DFT results

Compound; Symmetry; Case; Theory; Remark; Result
AlN (wurtzite), Cr content 16.7% of cation sites; -; single-domain, fully relaxed Al40Cr8N48 supercell, one special quasi-random structure; r2SCAN+rVV10; "this method missed its lab check; the gap is narrow, which makes responses unsure; uncertain, as one strain is very soft"; "d33 8.9 pm/V; d31 -3.3 pm/V; d15 -1.5 pm/V"
conversion of adsorbed Mo(NH)Cl to adsorbed Mo(HCl)N on Mo/N-terminated β-Mo2N(001); -; -; optB88-vdW//rev-vdW-DF2; this method puts whole depositions too far uphill; surface reaction energy ΔE, each adsorbate in its own cell 2.39 eV
NH2/OH/NH-terminated amorphous Si2N2O (1.7, 3.4 and 3.4 groups/nm², respectively); -; butanethiol adsorbed, 1.18 nm² periodic slab, gas held at 10 Pa; transition-state theory on r2SCAN+rVV10; "not checked against measurements; one patch of a glass that a learned potential made; the slab has a lower form"; log10(equilibrium coverage) of the molecularly adsorbed species at 250 °C, as a fraction of sites and with reactions neglected -6.6
fourth intermediate in the aqueous cleavage of the Si-N bond of Si(NH2)2F-NHSiH3 (a cluster model of silicon nitride) by HF2⁻; -; "2 further explicit waters, etchant at 1 mol/L, associative path; at this point: adduct"; B3LYP-D4/C-PCM; -; r(Si–N_leaving) 1.970 Å
corundum (Al2O3); -; N at an interstitial site; HSE06; "a lower state may be missing; the guest may have taken a host atom's site; the host's gap may be too narrow; this method missed its lab check"; "charge-state transition level (-1/-3) referenced to the VBM 5.05 eV; charge-state transition level (-1/-3) under the CBM 3.06 eV"
intermediate of the gas-phase reaction Hf(CH3O)3Cp + Si(NH2)4 → Hf(CH3O)3(NH2) + Si(NH2)3(cyclo[CHCHCHCHCH]); -; "singlet, with both the old and the new bonds; second reactant: a molecular model of an amino group; surface modeled: silicon nitride"; PW6B95-D3(BJ)//ωB97X-D3(BJ); not checked against measurements; enthalpy minus the summed enthalpies of the isolated reactants, all at 298 K 65.5 kJ mol⁻¹
amorphous InGaO_x (In/Ga = 1/1); -; "Ga atom (neighbours O at 1.90, 1.92, 1.94 and 1.97 Å; H at 1.68 Å; nearest metal Ga at 3.11 Å; 1.68 Å from the defect) at an O vacancy holding two H (charge 0; as two H on metals; the missing O was bonded to 1 In and 2 Ga; nearest metals Ga at 1.8 Å, In at 2.1 Å, Ga at 2.9 Å, Ga at 3.0 Å and Ga at 3.3 Å)"; r²SCAN; "such values missed their lab check; a learned potential made the glass; includes a lasting rearrangement of the glass"; "nuclear quadrupole coupling constant C_Q of ⁷¹Ga 23.4 MHz; η (EFG) 0.58"
Y/Mo co-substituted anatase TiO2 with 2 Y and 1 Mo on the Ti sublattice per 8 f.u.; -; lowest-energy configuration found, relaxed to zero stress, space group P1, parent anatase axes with a ≤ b, single domain at 0 K and constant strain; r2SCAN+rVV10 with PBEsol's Born charges and ε∞; "this method missed its lab check; the anatase cell is partly reconstructed; seems to include a switch that may be irreversible; the cell is polar, so this may be a frozen ferroelectric's response"; "b-axis relative permittivity between −1 and +1 MV/cm 86.7; change in b-axis polarization from 0 to 1 MV/cm, for the stiffer sign of the field 3.50 μC/cm²; dielectric energy density at 1 MV/cm applied in the less easily polarised sense of the b axis 1.67 J/cm³; b-axis polarisation at 1 MV/cm relative to zero field (softer sense) 11.69 μC/cm²; charged energy density for a b-axis field of 1 MV/cm with the dielectrically softer polarity 2.95 J/cm³"
water attack on cluster-modeled GaN (GaCl2(H2O)-NH2) with Ga-N bond rupture in aqueous solution; -; hydrolysis in pure H₂O, 3 explicit waters in addition to the reactants; ωB97M-V/C-PCM//B3LYP-D4; "this method missed its lab check; the change with temperature is unreliable; the metal has fewer neighbors than in many solids, so may react far more easily than its film; the metal may hold too few waters; ωB97M-V's barriers on metals are below measured ones"; "log10 k (Eyring, per bond, k in s⁻¹, 80 °C, pure water) 5.1; log10 k (Eyring, per bond, k in s⁻¹, 160 °C, pure water) 5.2"
gas-phase reaction F2 → 2 F; -; -; PBE0-D3(BJ); not checked against measurements; "reaction enthalpy ΔrH at T = 298 K 140.5 kJ mol⁻¹; ΔS_rxn (298 K, 1 bar) 115 J/(mol K)"
ZnInGaO4; R3m; vacancy on the O sublattice, ordered configuration, O site (1 Ga, 3 Zn neighbors), charge state q = 0, isotropic average; HSE06 (partly with r2SCAN force constants) + T-matrix and Boltzmann transport; "the same calculation in r2SCAN missed its lab check; the real, disordered material conducts heat much less well; a lower structure may have been missed; this charge state may not be the stable one"; "threshold defect concentration (10% decrease in lattice thermal conductivity κ_lat, 300 K) 3.1e+19 cm⁻³; threshold defect concentration (50% decrease in lattice thermal conductivity κ_lat, 300 K) 6.6e+20 cm⁻³"
gas-phase dissociation SiMe2F2 → SiMeF2 + CH3; -; -; CCSD(T)//ωB97X-D3(BJ); not checked against measurements; bond dissociation energy at 0 K 4.19 eV
perovskite CdSnO3; -; stress-free, space group Pnma, pseudocubic axes a ≤ b ≤ c, single domain at 0 K and fixed strain; PBEsol; "a very soft mode makes the permittivity uncertain along one axis; the gap is narrow, which makes responses unsure"; "static relative permittivity εr (lowest principal value) 16.1; second-largest principal static dielectric constant 16.8; largest principal static dielectric constant 108"
SiH adsorbed on Ni/Si-terminated NiSi(111); -; slab cell with a surface area of 1.16 nm²; RPBE//rev-vdW-DF2; "not checked against measurements; the surface itself rearranges"; average formation energy per adsorbate with respect to SiH4 and H2 gases, 11.2 adsorbates/nm² -0.02 eV
wurtzite AlN; P63mc; Y on Al's site, in its lowest form at each charge; HSE06; not checked against measurements; "(+1/0) charge transition level above the VBM at -1.5% hydrostatic volume change 0.109 eV; (+1/0) charge transition level above the VBM at +1.5% hydrostatic volume change 0.099 eV; CTL (+1/0) referenced to the valence band edge, -2% in-plane biaxial strain on (001) 0.297 eV; thermodynamic transition level (+1/0) relative to the valence band maximum, uniaxial stress along [100] giving -1% strain, energetically preferred orientation 0.151 eV; thermodynamic transition level (+1/0) relative to the valence band maximum, uniaxial stress along [100] giving +1% strain, energetically preferred orientation 0.074 eV"
gaseous SnH2(PH3); -; -; PBE0-D3(BJ); -; "total dipole moment 3.35 D; HOMO level -6.01 eV; calculated H-L gap 4.84 eV; ZPVE 100.0 kJ mol⁻¹; molar entropy under standard conditions of pressure, 298 K 316 J/(mol K); harmonic wavenumber of the strongest infrared band 1692 cm-1"
4H-SiC; P6_3mc; Na at the Si position, 4H polytype, quasi-cubic Si site, charge q = 0, spin moment 3 μB; r²SCAN; -; Na displacement from the ideal lattice site 0.05 Å
oxidation of the germanium model compound GeH2(GeH3)–GeH3 at its Ge–Ge bond by the HO2⁻ anion in water; -; one-step oxidation, [etchant] = 1 M, 3 extra explicit H2O; ωB97M-V/SMD//B3LYP-D4; this method missed its lab check; "electronic energy of the reactant complex relative to the isolated reactants -26.8 kJ mol⁻¹; electronic energy change from the isolated reactants to the product complex -373.6 kJ mol⁻¹"
the gas-phase reaction CH3CHO → CH3CO + H; -; -; a collision-limit estimate on ωB97M(2)//PBE0-D3(BJ) with Lindemann falloff; not checked against measurements; log₁₀ kub (s⁻¹), upper bound at T = 300 °C and p(N2) = 100 Pa -17.6
polar orthorhombic (space group No. 29) HfO2 co-substituted with Y (6.25% of cation sites) and Sc (6.25% of cation sites) plus compensating O-site vacancies (3.12% of O sites); -; fully relaxed at zero stress, one Hf28Y2Sc2O62 special quasirandom structure, uniform switching path that exchanges the polar and spacer layers; r²SCAN; not checked against measurements; "switching barrier Eb 46.7 meV per formula unit; energy of the polarization-reversed state with respect to the starting state, for a fixed dopant arrangement 16.9 meV per formula unit; Psp (half the switching charge along c) 43.7 μC/cm²"
the intermediate in the aqueous cleavage of the Si-O bond of SiF2-O in the ring SiF2O(SiH2O)4 (a cluster model of SiO2) by OH⁻; -; "3 further explicit waters, etchant at 1 mol/L, associative path; at this point: adduct"; B3LYP-D4/C-PCM; -; r(Si–O_leaving) 1.663 Å
Li2BaMg2Si2; R-3m; r2SCAN-optimized geometry; r2SCAN + Boltzmann transport with a constant mean free path; "this method missed its lab check; its Fermi surface is small, so slight doping could change this greatly; it has a gap, or nearly one, in some functional, so may be no metal; the bands' parts of the mean Hall coefficient nearly cancel, so unequal scattering could change even its sign"; "ordinary Hall coefficient R0 at 295 K in a weak field parallel to a (negative for electron-like carriers) -144 ×10⁻¹⁰ m³/C; low-field ordinary Hall coefficient RH at 295 K for B ∥ c 100 ×10⁻¹⁰ m³/C; direction-averaged initial slope dρ_H/dB of the ordinary Hall resistivity at 295 K (negative if electron-like) -62.6 ×10⁻¹⁰ m³/C"
Xe + Re system (two neutral atoms in free space); -; lowest-lying state found, measured from the free-atom dissociation limit; scalar-relativistic LDA; "not checked against measurements; lacks spin-orbit coupling, which matters here"; "interatomic potential energy U(r) at r = 3.25 Å -0.057 eV; interatomic potential energy U(r) at r = 3.5 Å -0.090 eV; interatomic potential energy U(r) at r = 3.75 Å -0.093 eV"
OH-terminated amorphous HfO2 (6.7 OH nm⁻²); -; reaction OH* + triazole → C2H2N3* + H2O (triazole = 1,2,4-triazole), 1.19 nm² periodic slab, gas held at 10 Pa; transition-state theory on r2SCAN+rVV10; "this method missed its lab check on sticking probabilities; a lower path may exist; one patch of a glass that a learned potential made"; "Ea(from adsorbed state, 250 °C) in the Arrhenius rate law 0.57 eV; log₁₀ of the Arrhenius prefactor for the surface reaction starting from the adsorbed state, in s⁻¹, at 250 °C 12.8; decadic logarithm of the rate coefficient in s⁻¹ for reaction out of the adsorbed state at 250 °C 7.3; base-10 logarithm of the reactive sticking coefficient, 250 °C -0.1"
electron-induced heterolytic cleavage SnF(OH)2 → Sn(OH)2⁺ + F⁻ in the gas phase; -; -; CCSD(T)//ωB97X-D3(BJ); not checked against measurements; thermochemical threshold at 0 K 9.08 eV
PdAl2; Fm-3m; -; r2SCAN + Boltzmann transport with electron-phonon scattering; this method missed its lab check; "intrinsic (phonon-limited) resistivity ρ at 295 K 6.28 μΩ cm; EMFP at 295 K (ρλ product / phonon-limited resistivity) 12.5 nm"
a free-standing (11-20) film of 10 cation layers cut from wurtzite (P63mc) GaN; -; with 1 HCl taken up on each face per 29 Å² cell; r2SCAN+rVV10; "not checked against measurements; sensitive to the arrangement of H"; "abs. face-to-face vacuum-level offset 0.00 eV; change in ionization potential relative to the bare film (from the bulk VBM, averaged over both surfaces) 1.11 eV"
Au adatom on free-standing graphene with a divacancy; -; -; rev-vdW-DF2 on r2SCAN+rVV10 geometries; "not checked against measurements; leaving the opening costs more"; penetration barrier through the sheet from the landing site 0.00 eV
bare Ru(0001) slab; -; N atom (bonded to 2 C and Mo) of intact adsorbed Mo(NMe2)4, at a coverage of 0.99/nm²; r2SCAN+rVV10; -; "shortest N–C bond 1.44 Å; longest N-C bond distance 1.45 Å; N-Mo bond distance 2.08 Å; Δz above the uppermost heavy atom of the adsorbate-free surface 4.3 Å"
RhCl(CO)2 + AlI3 → RhI(CO)2 + AlClI2 (gas-phase ligand exchange); -; -; r2SCAN-D4//ωB97X-D3(BJ); not checked against measurements; enthalpy change of the reaction at 298 K -39.4 kJ mol⁻¹
NiSi2; Fm-3m; slip by 1/2[1-10] on (111), between atomic planes 1.55 Å apart; RPBE on r2SCAN geometries; "not checked against measurements; the true top may lie between two points"; unstable stacking energy, atoms relaxed laterally as well as along the fault normal 660 mJ/m²
L12 Pd3Pb; -; r2SCAN-optimized geometry; PBEsol; -; ⟨vF⟩ 2.94 ×10⁵ m/s